First-principles data

h-BN, N–N complex (N_B–N_B), at the measured lattice, charge -1, spin 1/2, about C1 symmetry, nucleus: N with 2 N at 1.42 Å, part of the defect and with the most spin by DD-PBE0 on HSE06 geometries (remark: a lower, rearranged state exists) -> isotropic ¹⁴N hfcc 50.0 MHz, axial part b of the ¹⁴N hyperfine interaction (A∥ = a_iso + 2b) 35.7 MHz, ¹⁴N quadrupole coupling constant e²qQ/h 5.03 MHz, site spin magnetisation (Voronoi-cell integration) 0.581 electrons
wurtzite AlN [P63mc], Ta on Al's site, charge 0, spin 1, about C3v symmetry, nucleus: N with 4 Al at 1.92 to 1.97 Å and 1 Ta at 2.65 Å, 2.65 Å from the atom with the most spin by DD-PBE0 on HSE06 geometries -> isotropic ¹⁴N hfcc -0.72 MHz, axial part b of the ¹⁴N hyperfine interaction (A∥ = a_iso + 2b) -0.44 MHz, ¹⁴N quadrupole coupling constant e²qQ/h 1.00 MHz, site spin magnetisation (Voronoi-cell integration) 0.039 electrons